Calculated properties

HSE06 predicts that CoFeSe4 [P21/c] has a calculated least direct gap of 0.17 eV.
r2SCAN gives RbH2BrF8 [C2/m] an electron density of states mass of 16 m_e, an effective density of conduction states at 300 K of 1.6e+21 per cm³, a distance to the next conduction band of 0.11 eV, a hole mass of 8.8 m_e, a hole density of states mass of 18 m_e and an effective density of valence states at 300 K of 1.9e+21 per cm³.